First-principles data

* diamond cubic Si, V_Si–Li_i, charge +1, spin 1, about Cs symmetry, nucleus: Si with 4 Si at 2.36 to 2.38 Å, 6.86 Å from the atom with the most spin: PBEsol on HSE06 geometries (remark: the isotropic part lacks core polarization) isotropic ²⁹Si hyperfine coupling a -8.25 MHz, axial ²⁹Si hyperfine coupling b (A∥ = a + 2b) -2.04 MHz
* Ru(CO) adsorbed on CO-precovered Ru(0001) with 9.8 CO per nm², 1.02 nm² of surface per periodic cell: rev-vdW-DF2 (remark: this method missed its lab check on clean surfaces; an adsorbed state may be short-lived) formation energy (against Ru(s), CH4(g), H2O(g) and H2(g)) 3.27 eV, change in adsorption energy from the clean surface (positive if weaker) 1.02 eV
* amorphous SiO2 with a methylated surface, used as a model of SiOCH, having 2.8 Si-CH3 and 1.4 OH per square nanometer, reaction benzotriazole → C6H4N3* + H* (by N-H scission, opening one of the surface's Si-O bonds), cell footprint 1.45 nm²: r2SCAN+rVV10 (remark: one patch of a glass that a learned potential made; the slab may have a lower form) H-O distance at the transition state (a bond that the reaction forms) 1.16 Å, N-Si distance at the transition state (a bond that the reaction forms) 1.93 Å, N-H distance at the transition state (a bond that the reaction breaks) 1.30 Å, O-Si distance at the transition state (a bond that the reaction breaks) 1.99 Å, lower bound on the transition state's imaginary frequency 524 cm-1
* H-atom loss on electron ionization of gaseous IrH(PF3)3 (products: Ir(PF3)3⁺ + H + 2 e⁻): PBE0-D3(BJ)//ωB97X-D3(BJ) (remark: not checked against measurements) thermochemical threshold energy at 0 K 10.87 eV
* CHF3 adsorbate on dimerized Si0.5Ge0.5(100), 2×1 reconstruction, every dimer atom carrying exactly one Cl, not dissociated, surface concentration 0.82E14 cm-2: HSE06-D3//r2SCAN+rVV10 (remark: not checked against measurements; one random arrangement of the alloy) adsorption energy (negative if bound) -0.15 eV
* aqueous half-reaction [VO(H2O)5]²⁺ + e⁻ ⇌ [V(OH)2(H2O)4]⁺: r2SCAN-D4/SMD//B3LYP-D4 with 12 explicit outer waters (remark: the method's mean absolute error on like measurements is 0.30 V; a structure keeps a stray imaginary mode) standard reduction potential vs SHE 0.05 V
* amorphous HfO2 with 6.7 OH per 100 Å² of surface, reaction O-H* + HfCp2Cl2 → O-Hf(C5H5)Cl2* + CpH (HfCp2Cl2 = dichlorobis(cyclopentadienyl)hafnium) at a full inhibitor layer of (dimethylamino)trimethylsilane (bound by SiMe3(NMe2) + H* → SiC3H9* + C2H7N; 2.5 per nm²), cell footprint 1.19 nm²: optB88-vdW//r2SCAN+rVV10 (remark: not checked against measurements; one patch of a glass that a learned potential made; other bonds change too) reaction energy (from the separated reactants to the adsorbed products) 0.82 eV, reaction energy (from the separated reactants to the separated products) 0.63 eV
* InGaZnO4 quenched into the amorphous state at 3 K ps⁻¹, Zn atom (bonded to 4 O; to 5 O without the defect; 3.50 Å from the defect) at an O vacancy holding two H (charge 0; as two H on metals; the missing O was bonded to 1 In, 1 Ga and 1 Zn; nearest metals Zn at 2.1 Å, In at 2.1 Å, Zn at 2.7 Å, Ga at 3.0 Å and Ga at 3.1 Å): HSE06 on r2SCAN geometries (remark: such values missed their lab check; a learned potential made the glass) quadrupole coupling C_Q of ⁶⁷Zn 13.6 MHz
* interstitial H near the interfaces of Hf0.5Zr0.5O2 on an interfacial SiO2 layer on Si(001), 1.0 Å into Si, measured from interface 1, the upper (001) Si face in contact with SiO2, 2 Si bonds (q = +1), 1 Si bonds (q = -1): HISS (remark: one site in one model; not converged with the cell's size; its depth differs with its charge; the same calculation in HSE06 missed its lab check) transition level above valence band of Si (+1/-1) 0.97 eV
* Ir(CH3CH(CH2)CH3)F5(ad) → IrF5(ad) + CH3CH(CH2)CH3(ad) on IrAl(110) (Al/Ir termination): harmonic transition-state theory on optB88-vdW//rev-vdW-DF2 (remark: the same calculation in rev-vdW-DF2 missed its lab check on barriers; the barrier may be far too high, as the path may not begin at the reactant's lowest pose; only an estimate, as no saddle converged) log10 of the backward rate constant in s⁻¹ (300 °C, per site at unit coverages) 5.0
* amorphous In-Ga-Zn oxide (In:Ga:Zn = 5:1:3), O atom (bonded to 3 In and 1 Zn; 2.93 Å from the defect) at interstitial H (charge -1; as a hydroxyl; nearest metals Zn at 2.4 Å, In at 2.5 Å, In at 2.6 Å, In at 2.9 Å and In at 3.1 Å): LAK on r2SCAN geometries (remark: such values missed their lab check; a learned potential made the glass; it may ionize in a larger cell; metals trap two of the electrons, and in HSE06 such forms are almost never as stable as charge +1; includes a lasting rearrangement of the glass; the sign means little, as η is near 1) quadrupole coupling C_Q of ¹⁷O 1.00 MHz
* In-Ga-Zn oxide (amorphous, 5:1:6 metal atomic ratio), O atom (of a hydroxyl; neighbours Zn at 2.02 Å (which has 4 O), In at 2.13 Å (5 O), In at 2.52 Å (6 O); H at 1.014 Å; 1.01 Å from the defect) at interstitial H (charge +1; as a hydroxyl; nearest metals Zn at 2.5 Å, In at 2.5 Å, Ga at 2.6 Å, Zn at 2.7 Å and Zn at 3.0 Å), 1 eV smearing, energy calibration from the experimental ZnO peak position: r2SCAN with a full core hole (remark: such values missed their lab check; a learned potential made the glass; includes a lasting rearrangement of the glass) onset of the O K-edge absorption (where the cross-section reaches 0.25 Mb) 532.60 eV, centroid of the O K-edge absorption (over 528 to 548 eV) 539.49 eV, peak energy of the O K-edge absorption (1st of 2 peaks) 533.7 eV, peak energy of the O K-edge absorption (2nd of 2 peaks) 539.0 eV
* initially clean NiAl(110) after adsorption of 4.3 Cl atoms per nm², removal of one surface atom as AlCl3(g), simulation cell with a 0.92 nm² cross-section parallel to the surface: rev-vdW-DF2//r2SCAN+rVV10 (remark: not checked against measurements; an upper bound) removal energy (at the easiest site found, with any ligands taken from the surface) 2.07 eV
* gas-phase dissociation Sn(OH)(dmamp)⁻ (rearranged) → Sn(dmamp)⁻ (rearranged) + OH, dmamp: 1-dimethylamino-2-methyl-2-propoxo: ωB97M-V//ωB97X-D3(BJ) (remark: not checked against measurements) dissociation energy at 0 K 3.79 eV
* CH3CH(CH3)OH adsorbed on Al-terminated γ-TiAl(110): RPBE//rev-vdW-DF2 (remark: the same calculation in rev-vdW-DF2 missed its lab check) adsorption energy (negative if bound) -0.28 eV, formation energy (against CH4(g), H2O(g) and H2(g)) 2.31 eV
* 4H-SiC, As_Si–O_C, 4H polytype, charge +2, spin 1/2, on the hexagonal site of C and the quasi-cubic site of Si, about Cs symmetry, nucleus: C with 3 Si at 1.89 to 1.90 Å and 1 As at 1.90 Å, 1.9 Å from the atom with the most spin: HSE isotropic ¹³C hyperfine coupling a 9.47 MHz, axial ¹³C hyperfine coupling b (A∥ = a + 2b) 8.67 MHz, net spin on the atom (in its Voronoi cell) 0.077 electrons, net s spin on the atom (in its PAW sphere) 0.003 electrons, net p spin on the atom (in its PAW sphere) 0.039 electrons
* clean (100) surface of copper, etch step CHF3(g) → CHF2 (on 1 Cu) + F (on 3 Cu) (CHF3 breaking its C-F bond), simulation cell with a 1.01 nm² cross-section parallel to the surface: RPBE//r2SCAN+rVV10 (remark: not checked against measurements) adsorption energy before reaction (negative if bound) 0.20 eV, reaction energy (from the separated reactants to the product) 0.91 eV
* gas-phase ligand exchange RuCp2 + AlH3 → RuHCp + AlH2Cp: transition-state theory with Eckart tunneling on r2SCAN-D4//ωB97X-D3(BJ) (remark: not checked against measurements; in ωB97M-V at 300 °C it's limited by the products' separation, so only an upper bound; one step's saddle wasn't found in DFT) log10 of the rate constant in cm³ molecule⁻¹ s⁻¹ (100 °C, high-pressure limit) -43.5, log10 of the rate constant in cm³ molecule⁻¹ s⁻¹ (200 °C, high-pressure limit) -35.5, log10 of the rate constant in cm³ molecule⁻¹ s⁻¹ (300 °C, high-pressure limit) -30.2, log10 of the rate constant in cm³ molecule⁻¹ s⁻¹ (400 °C, high-pressure limit) -26.5
* hydroxylated α-Al2O3(0001) surface (15.3 bridging OH/nm²), simulation cell with a 1.37 nm² cross-section parallel to the surface: HSE06//r2SCAN+rVV10 highest occupied level of the slab (relative to vacuum) -6.32 eV, lowest unoccupied level of the slab (relative to vacuum) -0.63 eV
* gas-phase silylation Ni(acac)2 + Si2H6 → Ni(SiH3)(acac) + SiH3OC(CH3)(CHC(CH3)(O)), acac: acetylacetonate: transition-state theory with Eckart tunneling on PBE0-D3(BJ)//ωB97X-D3(BJ) (remark: not checked against measurements; a ground state's spin is unsure) log10 of the rate constant in cm³ molecule⁻¹ s⁻¹ (100 °C, high-pressure limit) -28.7, log10 of the rate constant in cm³ molecule⁻¹ s⁻¹ (200 °C, high-pressure limit) -26.0, log10 of the rate constant in cm³ molecule⁻¹ s⁻¹ (300 °C, high-pressure limit) -24.1, log10 of the rate constant in cm³ molecule⁻¹ s⁻¹ (400 °C, high-pressure limit) -22.8
* amorphous Ga2O3, Ga atom (bonded to 4 O; 3.84 Å from the defect) at an O vacancy holding one H (charge -1; as H on metal; the missing O was bonded to 3 Ga; nearest metals Ga at 1.1 Å, Ga at 1.6 Å, Ga at 2.5 Å, Ga at 3.1 Å and Ga at 3.4 Å): r²SCAN (remark: such values missed their lab check; a learned potential made the glass; metals trap two of the electrons, and in HSE06 such forms are almost never as stable as charge +1) quadrupole coupling C_Q of ⁷¹Ga -11.7 MHz, field-gradient asymmetry η 0.85
* Sb-doped polar orthorhombic Hf0.5Zr0.5O2 (Pca2₁) with Sb on 12.5% of cation sites and charge-compensating vacancies on 3.12% of O sites, mechanically free, single Hf14Zr14Sb4O62 SQS, monodomain, long axis as 1, polarization as 3, sign of P taken from the fluorite reference: HSE (remark: not checked against measurements) elastic constant C44 75 GPa, elastic constant C55 38 GPa, elastic constant C66 89 GPa
* interstitial H in a stack of amorphous HfO2 and amorphous SiO2 between TiN(001) electrodes with 1.7 more O per nm², 1.0 Å from the electrode's outer plane at interface 1 (with the amorphous HfO2), 8.6×10¹³ per cm²: r²SCAN (remark: one site in one model) number of Bader electrons that the electrode gains from the defect 0.36, length of the H atom's shortest bond, to N 1.02 Å, Bader charge of the H atom 0.42 e
* the gas-phase dissociation MoEtCl4 → MoEtCl3 + Cl: ωB97M-V//ωB97X-D3(BJ) (remark: not checked against measurements) bond dissociation energy at 0 K 2.06 eV
* adlayer of Cp on Si-terminated tetragonal WSi2(112), 1.66 nm² of surface per periodic cell: rev-vdW-DF2 work function (4.2 per nm²) 4.45 eV, mean Bader charge per adsorbate (4.2 per nm²) -0.61 e, work function (4.8 per nm²) 4.39 eV, mean Bader charge per adsorbate (4.8 per nm²) -0.62 e
* hydroxylated monoclinic ZrO2(-111) facet bearing 4.5 bridging OH groups per square nanometer, reaction Hf(NMe2)4 → Hf(NMe2)3* + NMe2* (Hf(NMe2)4 = tetrakis(dimethylamido)hafnium), cell footprint 1.33 nm²: r2SCAN+rVV10 Bader charge of the reacting Zr atom at the transition state 2.65 e, Bader charge of the reacting O atom at the transition state -1.37 e, Bader charge of the reacting Hf atom at the transition state 2.55 e, Bader charge of the reacting N atom at the transition state -1.22 e
* wurtzite AlN, Sn_Al center, using elemental reference phases for the atomic chemical potentials: HSE (remark: not checked against measurements) formation energy with Fermi level in mid gap 4.28 eV, most stable charge with Fermi level in mid gap 1 e, formation energy with Fermi level at valence band top (charge +1) 1.49 eV, formation energy with Fermi level at valence band top (charge -1) 10.49 eV
* RuSi [Pm-3m], B trapped at a vacancy of Ru, B next to 2 Si and 4 Ru, host Si displaced off the lattice sites, including the vacancy's formation, B taken from B2H6 with release of H2, removed Ru referred to the pure element: r²SCAN (remark: not checked against measurements) solution energy (without zero-point energy) 4.20 eV, solution energy (with zero-point energy) 3.88 eV
* In-Ga-Zn oxide (amorphous, 1:1:4 metal atomic ratio), O atom (bonded to 1 Ga and 3 Zn; 2.90 Å from the defect) at interstitial H (charge -1; as a hydroxyl; nearest metals Zn at 2.5 Å, Zn at 2.6 Å, In at 2.7 Å, In at 2.8 Å and Zn at 2.9 Å): r²SCAN (remark: not checked against measurements; a learned potential made the glass; it may ionize in a larger cell; metals trap two of the electrons, and in HSE06 such forms are almost never as stable as charge +1; without the cell's charged background, about 0.2 eV higher per unit of positive charge; with the core hole its sign may differ) initial-state O 1s binding-energy shift (relative to its element's mean in the defect-free film) -0.20 eV, initial-state O 1s binding-energy shift (relative to the same atom without the defect) -0.07 eV
* the gas-phase dissociation SiO(OH)2⁻ → Si(OH)2 + O⁻: ωB97M-V//ωB97X-D3(BJ) (remark: not checked against measurements) dissociation energy at 0 K 4.67 eV
* glassy In2O3, In atom (neighbours O at 2.05, 2.08, 2.12 and 2.33 Å; nearest metal In at 3.26 Å; 2.1 Å from the defect) with the most spin in its sphere at an O vacancy holding one H (charge 0; as H on metal; the missing O was bonded to 3 In; nearest metals In at 1.6 Å, In at 2.1 Å, In at 2.4 Å, In at 3.1 Å and In at 3.8 Å): HSE06 on r2SCAN geometries (remark: not checked against measurements; a learned potential made the glass; this method's Ga and In couplings were 30 to 70% too small in two measured radicals; the isotropic part lacks core polarization; this form is never the stable one in HSE06) isotropic ¹¹⁵In hyperfine coupling 1706 MHz, principal ¹¹⁵In hyperfine value (smallest in size) 1639 MHz, principal ¹¹⁵In hyperfine value (middle in size) 1641 MHz, principal ¹¹⁵In hyperfine value (largest in size) 1837 MHz
* gas-phase dissociative ionization e⁻ + Mg(OH)(OMe) → Mg(OH) + OCH3⁺ (rearranged) + 2 e⁻: B2GP-PLYP-D3(BJ)//ωB97X-D3(BJ) (remark: not checked against measurements) thermochemical threshold energy at 0 K 11.22 eV